TiSi2 (Fddd), randomly placed Rh atoms on Ti sites, 2.9 per 100 lattice sites, or 9% of the Ti sites by GGA-PBEsol -> typical Rh–Rh nearest-neighbor distance 4.38 Å, typical nearest-neighbor distance from Rh to Ti 3.16 Å, typical nearest-neighbor distance from Rh to Si 2.50 Å, typical Ti–Ti nearest-neighbor distance 3.15 Å, typical nearest-neighbor distance from Ti to Si 2.53 Å, typical Si–Si nearest-neighbor distance 2.50 Å